optB88-vdW gives Al substituting for Si (next to 1 C) in Ge3SiC (Cm) (7.14% Al) a density of states within about 0.4 eV of the Fermi energy of 0.065 states/eV per atom.
r²SCAN+SOC gives B_i^× in HfTa5C5 (C2/m, No. 12) (33-atom host supercell) a density of states within about 0.4 eV of the Fermi energy of 0.285 states/eV per atom.
SCAN gives Nb5Ru (P4/mmm, No. 123) a density of states within about 0.4 eV of the Fermi energy of 0.796 states/eV per atom.
GFN1-xTB (tight binding) predicts that Zr2S (P6_3/mmc, No. 194) has a density of states within about 0.4 eV of the Fermi energy of 4.085 states/eV per atom.